Computed values

Formula & Case & Theory & Remark & ¹⁷O C_Q [MHz] & Asymmetry parameter η of the electric field gradient tensor \\
\hline
non-crystalline InGaZnO4 formed by cooling at 270 kelvin per picosecond & O atom (bonded to 1 In, 1 Ga and 2 Zn; 2.92 Å from the defect) at an O vacancy (charge 0; the missing O was bonded to 2 Ga and 1 Zn; nearest metals Zn at 1.6 Å, Ga at 1.8 Å, Ga at 1.8 Å, Zn at 3.2 Å and In at 3.4 Å) & r2SCAN & such values missed their lab check; a learned potential made the glass & -2.51 & 0.61 \\